First-principles data

Compound; Symmetry; Case; Functional; Remark; Result
4H-SiC; P63mc; Al on Si's site next to Si on C's site, in its lowest form at each charge; r2SCAN; not checked against measurements; "lowest principal elastic dipole moment at charge 0 (positive sign: defect expands the lattice) 13.6 eV; P2 (q = 0), elastic dipole tensor eigenvalue with P1 ≤ P2 ≤ P3 (positive for expansion) 29.9 eV; P1 in the 0 charge state (elastic dipole principal values ordered P1 ≥ P2 ≥ P3, positive for dilatation of the crystal) 29.9 eV"
monoclinic HfO2; P21/c; Lu on Hf's site next to interstitial Cu, in its lowest form at each charge; HSE06; not checked against measurements; "lowest of the three principal elastic dipole components, charge +2, Fermi level pinned to the VBM (positive = lattice dilation) 10.2 eV; intermediate principal value of the force dipole tensor (elastic dipole, positive for dilation of the crystal) in the +2 charge state, EF at the valence band top 15.1 eV; most positive principal value of the elastic dipole tensor for charge state +2, Fermi level pinned at the VBM (positive for an expansive defect) 21.7 eV"